Computed values

We ran r²SCAN+rVV10 on Hf0.5Zr0.5O2 (Pca2₁) doped with Ce at 6.25% of the cation sublattice (σ = 0, single SQS configuration, Hf15Zr15Ce2O64) and found that its effective coordination number (ECN) of Ce is 6.7, its average first-shell bond length of Ce is 2.263 angstrom, its effective coordination number (ECN) of Hf is 6.8, its average first-shell bond length of Hf is 2.136 angstrom, its effective coordination number (ECN) of Zr is 6.7 and its average first-shell bond length of Zr is 2.147 angstrom.

We ran LDA on HfO2 in the tetragonal P42/nmc structure with Sr replacing 6.25% of the cations, charge-balanced by vacancies on 3.12% of the O sites (σ = 0, single SQS configuration, Hf30Sr2O62) (remark: not checked against measurements; the tetragonal cell is distorted, and is tetragonal only on average) and found that its shortest axis of the pseudocubic unit cell is 5.049 angstrom, its bpc (apc ≤ bpc ≤ cpc) is 5.061 angstrom and its long-axis lattice parameter of the pseudocubic cell is 5.096 angstrom.

When the H–W pair (neutral atoms, isolated) (lowest electronic state found, classical scattering, repulsive part of the potential, vs. center-of-mass energy) is calculated with scalar-relativistic CCSD(T) (remark: not checked against measurements), the momentum-transport cross section for collisions at 100 eV is 1.18 Å².

We ran rev-vdW-DF2 on the band of the scissor of GeH2 bonded to two Si (one mode per cell) at the reacting site before the step Cl* + H* → HCl(g) (with one atom from each of two neighbouring top atoms that aren't dimerised (GeH-Cl and GeH-H); each site atom also has an outer H) on Si (001) (2×1 phase, H-capped elsewhere) (cell area 2.4 nm²) and found that its harmonic frequency is 807 cm^-1.

When AlH2F/NiAl(110) with mixed Al/Ni termination is calculated with detailed balance with unit sticking on RPBE//rev-vdW-DF2 (remark: the same calculation in rev-vdW-DF2 missed its lab check on binding energies), the desorption rate constant at 200 °C, log10(k/s⁻¹) is 2.8, the desorption rate constant at 300 °C, log10(k/s⁻¹) is 5.3 and the desorption rate constant at 400 °C, log10(k/s⁻¹) is 7.0.

We ran r²SCAN+rVV10 on a 5-atom Cu cluster on Ru(0001) (lowest form found, unreacted with the surface) (remark: this method missed its lab check; the program warned about an electronic state) and found that its energy gain per atom on clustering of isolated adatoms (positive if clustering is favourable) is 0.30 eV and its energy to remove one atom from the cluster as an isolated adatom is 0.48 eV.

When the reaction benzaldehyde → C7H5O* + H* (by C-H scission) on clean (110) facet of W (1.13 nm² supercell) is calculated with r²SCAN+rVV10 (remark: this method missed its lab check on barriers; a lower path may exist), the activation energy Ea referenced to the adsorbed state is 0.68 eV and the ETS − E(separated reactants) is -4.19 eV.

We ran vdW-DF2 on H2O on clean ZrN(100) (not dissociated, surface concentration 0.73E14 cm-2) and found that its length of the shortest adsorbate-to-surface O-Zr bond is 2.46 angstrom.

We ran ωB97M-V/C-PCM//B3LYP-D4 on the aqueous cleavage of the Si-Si bond of SiH2(OH)-SiH2BH3⁻ (a cluster model of boron-doped silicon) by OH⁻ (extra explicit waters: 3, etchant: 1 M, mechanism: associative) (remark: this method missed its lab check; continuum solvation is poor at so high a charge) and found that its relative Gibbs energy of the pre-reactive complex (25 °C, separated reactants as zero) is 1.6 kJ/mol, its Gibbs free energy of the first transition state (Si-O bond formation and H transfer) relative to the separated reactants at 25 °C is 51.0 kJ/mol, its ΔG of the first intermediate (adduct) vs. separated reactants at 25 °C is 36.5 kJ/mol, its Gibbs free energy of TS2 (Si–Si bond cleavage) relative to the separated reactants at 25 °C is 91.3 kJ/mol, its ΔG(IM2) relative to isolated reactants (bond cleaved, new group on central atom, T = 25 °C) is 63.0 kJ/mol and its G(TS3, H transfer) − G(isolated reactants) at 25 °C is 65.7 kJ/mol.

When CuGe6Y2 [No. 38] (r²SCAN meta-GGA geometry, axes labelled c, a, b from longest to shortest) is calculated with r2SCAN, the a-axis ρ₀λ figure of merit in the constant-mean-free-path approximation is 21.9 ×10⁻¹⁶ Ω m², the (ρ₀λ)_b, constant mean free path is 20.4 ×10⁻¹⁶ Ω m², the (ρ₀λ)_c, constant mean free path is 37.0 ×10⁻¹⁶ Ω m² and the ρ0λ from the directionally averaged conductivity in the constant-mean-free-path approximation is 24.7 ×10⁻¹⁶ Ω m².

We ran transition-state theory on r²SCAN+rVV10 on the reaction O-H* + MoO2Cl2 → O-MoO2Cl* + HCl at a full inhibitor layer of hexanethiol (bound by HexSH + OH* → C6H13S* + H2O; 4.5 per nm²), less one molecule per cell, on OH-terminated amorphous Al2O3 (7.2 OH nm⁻²) (in-plane cell area 1.11 nm², pressure of the gas 10 Pa) (remark: not checked against measurements; from a constrained structure, not a true saddle; one patch of a glass that a learned potential made; the separated products may be too high; the slab has a lower form; with estimated vibrations) and found that its log10 of the site-normalised net rate (s⁻¹) at 250 °C, parallel reactions not considered is -4.8, its log10 of the site-normalised net rate (s⁻¹) at 400 °C, parallel reactions not considered is -3.8 and its log10 of the site-normalised net rate (s⁻¹) at 550 °C, parallel reactions not considered is -3.1.

When the reaction SiH3Cl(g) → SiH3* + Cl* (dissociative adsorption) at two neighbouring top atoms (bare C and bare C) on otherwise H-passivated 4H-SiC(000-1) (0.98 nm² surface cell) is calculated with HSE06-D3(BJ)//r²SCAN+rVV10 (remark: r2SCAN+rVV10 missed its lab check on barriers; a spin crossing wasn't calculated; its electronic state is in doubt), the Ea (relative to the adsorbed state) is 0.56 eV, the saddle-point energy relative to the separated reactants is 0.10 eV, the barrier for the reverse reaction is 3.28 eV and the energetic span δE, max(Ej − Ei) with state j after state i is 0.56 eV.

We ran ωB97X-D3(BJ) on the gas-phase ligand exchange Cu(Me-amd) + SiH3N(CH3)2 → Cu(N(CH3)2) + SiH3N(C(CH3)(NCH3))(CH3) (Me-amd: N,N'-dimethylacetamidinate) and found that its newly formed Cu–N bond distance in product 1 is 1.83 angstrom, its Mayer bond order of the new Cu-N bond in the first product is 0.94, its q_Cu (Hirshfeld, product 1) is 0.36 e, its d(Si–N) of the new bond in the second product is 1.76 angstrom, its Mayer bond order of the new Si-N bond in the second product is 1.14 and its q_Hirshfeld(Si) in product 2 is 0.32 e.

When H interstitial near the Si(001) interface with Si4O5N2 (0.4 Å into the Si from interface 2, bonded to 1 Si at charge +1, bonded to 1 Si at charge -1, Fermi level at the VBM of Si, against H2 molecules) is calculated with r2SCAN (remark: one site in one model; not checked against measurements), the formation energy (q = +1) is 0.32 eV, the formation energy (q = 0) is 0.82 eV and the formation energy (q = -1) is 1.61 eV.

When wurtzite GaN with Gd on 8.33% of the cation sites ((0001) film at +3% biaxial strain, one quasi-random Ga44Gd4N48 cell, uniform polarization reversal through the layered hexagonal structure) is calculated with r2SCAN (remark: the same calculation in r2SCAN+rVV10 missed its lab check; real films switch at far lower fields), the Ec,int from the path's maximum slope, forward direction is 31.6 MV/cm and the intrinsic coercive field from the maximum slope of the switching path, backward is 31.6 MV/cm.

We ran ωB97M-V//ωB97X-D3(BJ) on the gas-phase dissociative ionization e⁻ + Sn(nBu)Cl3 → SnCl3⁺ + nBu + 2 e⁻ (remark: not checked against measurements) and found that its 0 K thermochemical threshold energy is 11.54 eV.